DFT results

- CsSnBr$_{3}$ in C2/m: r²SCAN+rVV10 mass density 4.38 g cm⁻³, formation energy with respect to competing phases 12 meV/atom, cohesion energy 3.08 eV/atom
- LiLa2MoO6 in P21/c: r²SCAN+U mass density 6.27 g cm⁻³, formation energy with respect to competing phases -4 meV/atom
- Tl$_{9}$LaTe$_{6}$ in I4/m: r²SCAN+rVV10 mass density 8.61 g cm⁻³, formation energy with respect to competing phases -26 meV/atom, cohesion energy 3.12 eV/atom
- HfGe2 in Cmcm: DFT (PBE) mass density 9.87 g cm⁻³, formation energy with respect to competing phases -46 meV/atom, cohesion energy 5.09 eV/atom, total DOS at the Fermi energy 0.28 per eV per atom
- CsNbMo$_{2}$S$_{6}$ in Pmm2: r²SCAN+rVV10 mass density 4.18 g cm⁻³, formation energy with respect to competing phases 34 meV/atom, cohesion energy 5.03 eV/atom
- Ba2CoNbO6 in C2/m: r²SCAN+U mass density 6.31 g cm⁻³, formation energy with respect to competing phases 36 meV/atom
- Eu$_{2}$MgPBr$_{3}$ in P$\bar{3}$m1: r²SCAN+rVV10 mass density 4.70 g cm⁻³, formation energy with respect to competing phases 48 meV/atom, cohesion energy 3.95 eV/atom
- BaV4O9 in P2/c: r²SCAN+U mass density 4.78 g cm⁻³, formation energy with respect to competing phases 4 meV/atom
- Ac2MgS4 in Ama2: r2SCAN meta-GGA mass density 5.35 g cm⁻³, formation energy with respect to competing phases 115 meV/atom, cohesion energy 5.12 eV/atom
- Ca$_{2}$Tb$_{3}$Si$_{3}$ in Cmcm: r2SCAN meta-GGA mass density 5.13 g cm⁻³, total DOS at the Fermi energy 0.228 per eV per atom
- Sr$_{2}$(CN$_{2}$)Br$_{2}$ in C2/m: r2SCAN meta-GGA mass density 3.86 g cm⁻³, formation energy with respect to competing phases -35 meV/atom, cohesion energy 4.98 eV/atom
- K$_{2}$CdPb in Cmcm: r2SCAN meta-GGA mass density 4.26 g cm⁻³, formation energy with respect to competing phases -55 meV/atom, cohesion energy 1.67 eV/atom
- LiLa(CO$_{3}$)$_{2}$ in C2/c: r²SCAN+rVV10 mass density 3.95 g cm⁻³, formation energy with respect to competing phases -37 meV/atom, cohesion energy 6.22 eV/atom
- YNi$_{12}$B$_{6}$ in R$\bar{3}$m: r2SCAN meta-GGA mass density 7.61 g cm⁻³, formation energy with respect to competing phases -34 meV/atom, cohesion energy 5.51 eV/atom, total DOS at the Fermi energy 0.47 per eV per atom
- K$_{2}$FeCuSb$_{2}$ in P$\bar{4}$m2: r2SCAN meta-GGA mass density 4.48 g cm⁻³, cohesion energy 2.84 eV/atom
- TlAgO$_{2}$ in R$\bar{3}$m: r²SCAN+rVV10 mass density 8.91 g cm⁻³, formation energy with respect to competing phases 4 meV/atom, cohesion energy 3.39 eV/atom
- UPtGa$_{2}$ in Cmcm: DFT (PBE) mass density 12.72 g cm⁻³, formation energy with respect to competing phases 36 meV/atom, cohesion energy 4.78 eV/atom, total DOS at the Fermi energy 1.30 per eV per atom
- TiCl3 in C2/m: r²SCAN+rVV10 mass density 2.47 g cm⁻³, formation energy with respect to competing phases 113 meV/atom, cohesion energy 4.08 eV/atom [experiment: TiCl3 (phase not stated): density = 2.66 g/cm³ (298 K, printed as relative density), cohesive energy = 3.93 eV per atom (heats of formation)]
- Ba3CoO5 in I4/mcm: r²SCAN+rVV10 mass density 6.03 g cm⁻³, cohesion energy 5.35 eV/atom
- MgAlVO$_{4}$ in P4$_{1}$: r²SCAN+U mass density 3.91 g cm⁻³, formation energy with respect to competing phases 9 meV/atom
- MgAu$_{6}$Ga$_{2}$ in P$\bar{6}$2m: DFT (PBE) mass density 14.11 g cm⁻³, formation energy with respect to competing phases 76 meV/atom, cohesion energy 2.99 eV/atom, total DOS at the Fermi energy 0.22 per eV per atom
- Hf$_{3}$Pt$_{2}$Ge$_{3}$ in Cmcm: r2SCAN meta-GGA mass density 13.64 g cm⁻³, cohesion energy 6.10 eV/atom, total DOS at the Fermi energy 0.40 per eV per atom
- CaCo$_{2}$Ni$_{3}$ in P6/mmm: r2SCAN meta-GGA mass density 6.71 g cm⁻³, cohesion energy 4.19 eV/atom, total DOS at the Fermi energy 1.376 per eV per atom
- scheelite GdVO$_{4}$: r2SCAN meta-GGA mass density 6.18 g cm⁻³, formation energy with respect to competing phases 22 meV/atom, cohesion energy 6.57 eV/atom [experiment: GdVO4 (zircon, I41/amd): density = 5.48 g/cm³ (single crystal)]
- KY$_{2}$CuSe$_{4}$ in Cmcm: r2SCAN meta-GGA mass density 4.83 g cm⁻³, formation energy with respect to competing phases -14 meV/atom, cohesion energy 4.66 eV/atom
- SrBeO$_{2}$ in I$\bar{4}$2d: r2SCAN meta-GGA mass density 4.75 g cm⁻³, formation energy with respect to competing phases 179 meV/atom, cohesion energy 5.62 eV/atom
- SrPbO$_{2}$ in Fdd2: rev-vdW-DF2 mass density 7.62 g cm⁻³, formation energy with respect to competing phases 27 meV/atom
- SbOCl$_{5}$ in P$\bar{1}$: r²SCAN+D4 mass density 2.95 g cm⁻³
- CoC$_{4}$N$_{3}$ in C2/m: r²SCAN+rVV10 mass density 2.48 g cm⁻³, formation energy with respect to competing phases 501 meV/atom, cohesion energy 5.79 eV/atom
- KNaAl2S4 in P21: r²SCAN+rVV10 mass density 2.21 g cm⁻³, cohesion energy 4.17 eV/atom
- IrTeO6 in R-3: r2SCAN meta-GGA mass density 7.65 g cm⁻³, formation energy with respect to competing phases 133 meV/atom, cohesion energy 4.00 eV/atom, total DOS at the Fermi energy 0.08 per eV per atom
- PtGeS in P213: r2SCAN meta-GGA mass density 9.69 g cm⁻³, formation energy with respect to competing phases 18 meV/atom, cohesion energy 4.83 eV/atom